Computed values

an O vacancy near the interface of SiO2 on the polar faces of 4H-SiC, 1.2 Å into the amorphous SiO2 from interface 2, the C face, (000-1), of 4H-SiC against SiO2, total charge 0, reaction: Si-Si + H2O → Si-OH + H-Si; r²SCAN+rVV10 (remark: one path at one site in one model; not checked against measurements); energy of the final state relative to the initial state -2.28 eV
Ru2Al3 (I4/mmm), Nb migration by the vacancy mechanism, starting from Nb on Ru's site and a vacancy of Ru, whose lowest pair has Nb moved to Al's site; RPBE on r²SCAN geometries (remark: not checked against measurements; the host rearranges differently round the pair and the lone vacancy); binding energy of the solute–vacancy pair (positive values mean binding) 0.17 eV
monoclinic ZrO2, As_Zr, spin-polarized, total moment 0 μB at charge state +1 and 1 μB at charge state 0; HISS (remark: one charge is never the lowest (negative U); one vibration describes it poorly; the carrier changes its orbital on the way; such barriers missed their lab check, and real ones can be far lower); Marcus activation energy for electron capture by the defect in charge state +1 0.01 eV
non-polar orthorhombic Hf0.75Zr0.25O2 (space group Pbcn) doped with 3.12 cat.% Ca and charge-balanced by oxygen vacancies on 1.56% of oxygen sites, σ = 0, single SQS configuration, Hf23Zr8CaO63; r²SCAN+rVV10 (remark: not checked against measurements); energy relative to the polar orthorhombic Pca2_1 phase 94.9 meV per formula unit
dissociation of adsorbed CH3OH to adsorbed CH3 and OH on the Rh(111) surface with CH2CHCH2 preadsorbed at a coverage of 3.0 nm⁻², in-plane cell area 1.01 nm²; RPBE//rev-vdW-DF2 (remark: not checked against measurements); energy change of the surface reaction, each species adsorbed on its own 0.45 eV
Mo(110)/double-layer graphene coincidence interface containing Cl, one solute atom in 1.12 nm², cells matched 16:22 at the surfaces, in-plane twist 6.2°, graphene strains -0.1% and -2.6%; r²SCAN+rVV10 (remark: not checked against measurements; an idealized interface, with no sites tried inside the graphene; a lower, rearranged form isn't counted); minimum segregation energy over all sites, relative to a substitutional site in bulk Mo (negative if bound) -3.56 eV
Al2 Cu1 (I4/mcm), unsupported 0.75-nm-thick nanosheet with (101) faces, made, atomic layers: 12, termination: Al on Cu (both surfaces), as-cut outer layer spacing: 0.34 Å, adsorbate: F (ordered, top surface), coverage: 4.3 atoms/nm², temperature: 300 K, current direction: [1-1-1]; DFT-r2SCAN (remark: not checked against measurements); ballistic conductance per unit width at E − EF = -0.2 eV 4.72 G₀/nm; ballistic conductance per unit width at E − EF = -0.1 eV 5.23 G₀/nm; ballistic conductance per unit width at E − EF = +0.1 eV 4.75 G₀/nm; ballistic conductance per unit width at E − EF = +0.2 eV 4.15 G₀/nm
gaseous NiH2; ωB97X-D3(BJ) (remark: a ground state's spin is unsure); electric dipole moment 1.99 D
interstitial H in non-crystalline In-Sc oxide of metal ratio In:Sc = 5:1, site mean, EF set to the CBM, μ = ½E(H2); HSE06 (relaxed in HSE06) (remark: a learned potential made the glass; not checked against measurements; some of its traps are shallow in r2SCAN, and may ionise in a larger cell); charged-state formation energy (q = -1) 0.67 eV
reaction Ru(CH2CHCHCH2)(PhEt)* → Ru(cyclo[C(CH2CH2)CHCHCHCHCH])(CH2CHCHCH2)* + H* on Ru(10-15) precovered with 5.9 NH per nm², 1.69 nm² cell, PhEt: ethylbenzene; harmonic transition-state theory on RPBE//rev-vdW-DF2 (remark: the barrier may be far too high, as the path may not begin at the reactant's lowest pose; the layer rearranges into a higher form than its reference, and a lower one may exist; the search may have missed a lower arrangement of the layer; may be too fast, as any rise to the separated fragments isn't counted); log10 of the reactive sticking coefficient at 300 °C, neglecting site blocking by the layer -21.0
Ti vacancy in a stack of monoclinic HfO2(010) between TiN(001) electrodes with 7.5 more O per nm², at interface 1, in the electrode monolayer next to the oxide, with 5 N–defect and 1 O–defect bonds, 9.4×10¹³ cm⁻²; DFT-r2SCAN (remark: one site in one model; includes another atom's leaving its site; includes a wider rearrangement of the stack; not checked against measurements); formation energy at the electrode Fermi level, referenced to hcp Ti 4.46 eV
2×1-reconstructed Si(001), otherwise H-terminated, reaction Si2Cl6(g) → Si2Cl5* + Cl* (dissociative adsorption) at neighbouring atoms of two dimers in one row (bare Si and bare Si), A = 2.36 nm² per surface cell; transition-state theory on HSE06-D3(BJ)//r²SCAN+rVV10 (remark: r2SCAN+rVV10 missed its lab check on barriers); log10 k (s⁻¹) for barrier crossing from the adsorbed state, 800 °C 11.1; log10 k (s⁻¹) for barrier crossing from the adsorbed state, 1000 °C 11.3
gaseous GeCl(OMe), name: chloro(methoxo)germanium; G0W0@ωB97X-D3(BJ)//ωB97X-D3(BJ); electron binding energy of occupied level 1, numbered downward from the highest with degenerate levels taken together 10.4 eV; electron binding energy of occupied level 2, numbered downward from the highest with degenerate levels taken together 11.2 eV; electron binding energy of occupied level 3, numbered downward from the highest with degenerate levels taken together 11.5 eV; electron binding energy of occupied level 4, numbered downward from the highest with degenerate levels taken together 11.9 eV; electron binding energy of occupied level 5, numbered downward from the highest with degenerate levels taken together 14.7 eV; electron binding energy of occupied level 6, numbered downward from the highest with degenerate levels taken together 15.7 eV
SiO2 layer on the (1-100) surface of GaN, N atom (bonded to 1 Si at 1.78 Å and 3 Ga at 1.89 to 1.99 Å; 1.9 Å from the defect's centre; 0.9 Å into the GaN from the interface) at a Ga dangling bond (backed by three N) (charge +1; 1.0 Å into the GaN from the interface) in a stack; HSE06 ΔSCF (remark: atoms' shifts narrowly missed their lab check; one small model of the interface); N 1s core-level shift relative to the mean binding energy inside defect-free GaN 1.11 eV
wurtzite GaN with Sr on 8.33% of the cation sites and Hf on 8.33% of the cation sites, stress-free, one quasi-random Ga40Sr4Hf4N48 cell; r²SCAN+rVV10; effective coordination number around Ga 3.9; mean bond distance of Ga to its bonded neighbours 1.956 Å; effective coordination number around Sr 4.0; mean bond distance of Sr to its bonded neighbours 2.393 Å; effective coordination number around Hf 4.1; mean bond distance of Hf to its bonded neighbours 2.064 Å
the reaction CCO* → C2* + O* on Ir(100); harmonic transition-state theory on optB88-vdW//rev-vdW-DF2 (remark: the same calculation in rev-vdW-DF2 missed its lab check on barriers); base-10 logarithm of the forward reaction rate constant in s⁻¹ at 200 °C -14.2; base-10 logarithm of the forward reaction rate constant in s⁻¹ at 300 °C -9.7; base-10 logarithm of the forward reaction rate constant in s⁻¹ at 400 °C -6.5; log10 of the reverse rate coefficient in s⁻¹ per surface site at 300 °C, for unit coverages of the reacting species -0.8
fluorinated bixbyite Y2O3(111), with 9.3 F per nm², etch step *YF2 + *O + HF(g) + H2O(g) → *YF2-F + *O-H + H2O(g) (HF splitting its H-F bond over YF2 and O, with H2O as the proton's relay), at a site with one Y that starts bonded to O at 2.20, O at 2.22, O at 2.28, O at 2.33, F at 2.29 and F at 2.38 Å, 1.94 nm² cell; r²SCAN+rVV10 (remark: not checked against measurements; no saddle was found; the barrier from the intact adsorbed state is unknown; the surface has many forms, and lower ones may exist); forward barrier from the starting geometry of the path 0.00 eV; effective activation energy Ea,eff (largest rise from any state to any subsequent state, desorption included) 0.61 eV
pristine RuAl(110), ordered monolayer of the thiol C12H10S (R-SH → RS* + ½ H2, R = biphenyl-4-yl), 3.19 × 10¹⁴ molecules/cm², 2 per cell; BEEF-vdW on rev-vdW-DF2 geometries (remark: not checked against measurements; r2SCAN+rVV10's magnetism here may be an artefact); work function of the unfunctionalized surface 4.91 eV
Ga dangling bond (backed by three N) with added SH near the interface of Al2O3 on Al0.25Ga0.75N(0001), 0.8 Å inside Al0.25Ga0.75N from interface 1, Al2O3/Al0.25Ga0.75N on the (0001) Ga face; DFT-r2SCAN (remark: one site in one model; its depth differs with its charge; this method missed its lab check); d(S-H), q = 0 1.337 Å; harmonic wavenumber of the S-H stretching vibration for charge state 0 2684 cm⁻¹; anharmonically corrected S-H stretching frequency, q = 0 2574 cm⁻¹; harmonic S–deuterium stretch wavenumber, q = 0 1927 cm⁻¹; anharmonic ν(S-D), q = 0 1871 cm⁻¹
clean alpha-Al2O3 (0001), band of the antisymmetric Si-C stretch of CH3 bonded to Si (mixed with the rock of CH3 bonded to Si; skeletal bend at Si bonded to two C, N and O; the higher in wavenumber of 2 such; one mode per cell) at the reacting site after the step SiMe2(NMe2)2 → SiMe2(NMe2)* + NMe2*, in-plane cell area of 1.4 nm²; rev-vdW-DF2 (remark: other bonds also changed, which the equation doesn't show; the product may have lower forms); average bond length for the stretching mode 1.851 Å
zircon-type ZrSiO4, H_i–La_Zr complex, charge -1, spin 1/2, about C1 symmetry, nucleus: O with 1 H at 0.99 Å, 1 Si at 1.68 Å, 1 Zr at 2.36 Å and 1 La at 2.57 Å, 2.36 Å from the atom with the most spin; r²SCAN on HSE06 geometries (remark: this charge is never the stable one; the sign means little, as η is near 1); ¹⁷O CQ -6.33 MHz
wurtzite AlN, V_N–Sc_Al complex, charge +2, spin 1/2, about Cs symmetry, nucleus: Al with 3 N at 1.82 to 1.84 Å, 3.25 Å from the atom with the most spin, mean of 2 alike; DFT-HSE06 (remark: the isotropic part lacks core polarization); principal ²⁷Al hyperfine coupling of smallest magnitude 31.8 MHz; intermediate-magnitude principal component of A(²⁷Al) 32.2 MHz; aluminum-27 A-tensor principal value with the largest magnitude 70.0 MHz
the reaction CH3NH2* → CH2NH2* + H* on Mo/Si-terminated tetragonal MoSi2(110); rev-vdW-DF2 (remark: not checked against measurements); energy change of the surface reaction, each species adsorbed on its own 0.50 eV
NaCl-type AlN with 8.33% Be and 8.33% Ti substitution on the cation sublattice, σ = 0, single SQS configuration, Al40Be4Ti4N48; r²SCAN+rVV10; average Bader charge per Al atom 2.54 e; average Bader charge per Ti atom 2.11 e; average Bader charge per Be atom 1.75 e; average Bader charge per N atom -2.44 e